Simulation summary

[RPBE] CoSi2 (Fm-3m), fluorite phase, constant 2 GPa hydrostatic tensile prestress, uniaxial tension along [100] with all other stresses relaxed, stress and strain measured from the prestressed state (remark: past the first instability in r2SCAN): tensile Cauchy stress σ at a strain of 45% = 31.8 GPa, tensile Cauchy stress σ at a strain of 47.5% = 32.3 GPa, tensile Cauchy stress σ at a strain of 50% = 32.6 GPa, tensile Cauchy stress σ at a strain of 52.5% = 32.8 GPa, tensile Cauchy stress σ at a strain of 55% = 32.9 GPa, tensile Cauchy stress σ at a strain of 57.5% = 32.8 GPa
[RPBE] Al (Fm-3m), constant hydrostatic P = 4 GPa, tension ∥ [111], other σij relaxed, σ and ε referenced to the state under P alone (remark: past the first instability in r2SCAN): tensile Cauchy stress σ at a strain of 17.5% = 12.0 GPa, tensile Cauchy stress σ at a strain of 20% = 12.7 GPa, tensile Cauchy stress σ at a strain of 22.5% = 13.2 GPa, tensile Cauchy stress σ at a strain of 25% = 13.6 GPa, tensile Cauchy stress σ at a strain of 27.5% = 13.9 GPa, tensile Cauchy stress σ at a strain of 30% = 14.1 GPa
[DFT-r2SCAN] Ti (P63/mmc), [10-10] tensile deformation with full transverse and shear relaxation (remark: in r2SCAN the structure is unstable, or nearly so, even before it's strained; run without spin, though a magnetic state lies lower at the highest stress; sensitive to the electronic smearing): tensile Cauchy stress σ at a strain of 15% = 11.4 GPa, tensile Cauchy stress σ at a strain of 17.5% = 12.0 GPa, tensile Cauchy stress σ at a strain of 20% = 12.4 GPa, tensile Cauchy stress σ at a strain of 22.5% = 12.1 GPa, tensile Cauchy stress σ at a strain of 25% = 11.5 GPa
[RPBE] Si (Fd-3m), ordered alloy with magnesium at a site fraction x = 1/16 on the silicon sublattice, neutral Si15Mg supercell, space group F-43m, uniaxial tension along [111], all other stress components relaxed: tensile Cauchy stress σ at a strain of 15% = 12.9 GPa, tensile Cauchy stress σ at a strain of 17.5% = 13.3 GPa, tensile Cauchy stress σ at a strain of 18.8% = 13.1 GPa, tensile Cauchy stress σ at a strain of 20% = 12.3 GPa
[DFT-r2SCAN] Ge (Fd-3m), constant hydrostatic P = 8 GPa, tension ∥ [111], other σij relaxed, σ and ε referenced to the state under P alone: tensile Cauchy stress σ at a strain of 1% = 1.83 GPa, tensile Cauchy stress σ at a strain of 2.5% = 4.54 GPa, tensile Cauchy stress σ at a strain of 5% = 8.84 GPa, tensile Cauchy stress σ at a strain of 7.5% = 12.7 GPa, tensile Cauchy stress σ at a strain of 10% = 16.0 GPa, tensile Cauchy stress σ at a strain of 12.5% = 18.5 GPa
[DFT-PBEsol] InP (F-43m), ordered alloy with scandium at a site fraction x = 1/8 on the indium sublattice, neutral In7ScP8 supercell, space group F-43m, uniaxial tension along [111], all other stress components relaxed: tensile Cauchy stress σ at a strain of 1% = 0.90 GPa, tensile Cauchy stress σ at a strain of 2.5% = 2.29 GPa, tensile Cauchy stress σ at a strain of 5% = 4.57 GPa, tensile Cauchy stress σ at a strain of 7.5% = 6.78 GPa, tensile Cauchy stress σ at a strain of 10% = 8.78 GPa, tensile Cauchy stress σ at a strain of 12.5% = 10.4 GPa
[RPBE] BaTiO3 (P4mm), tetragonal perovskite structure, in tension along [110], other stresses relaxed (remark: in r2SCAN the structure is unstable, or nearly so, even before it's strained): tensile Cauchy stress σ at a strain of 45% = 41.6 GPa, tensile Cauchy stress σ at a strain of 47.5% = 41.4 GPa, tensile Cauchy stress σ at a strain of 50% = 41.2 GPa, tensile Cauchy stress σ at a strain of 52.5% = 40.8 GPa
[RPBE] Ga2O3 (C2/m), β-gallia-type structure, axes b < c < a, β = 104°, in uniaxial strain normal to (001), lateral lattice held: tensile Cauchy stress σ at a strain of 1.2% = 3.44 GPa, tensile Cauchy stress σ at a strain of 3% = 8.24 GPa, tensile Cauchy stress σ at a strain of 6% = 15.4 GPa, tensile Cauchy stress σ at a strain of 7.5% = 18.2 GPa, tensile Cauchy stress σ at a strain of 9% = 20.7 GPa